According to the free ion's multiplets, CsEuScF7 in Cmcm has a free-ion μ_eff of the f ion at 300 K of 3.1 μB.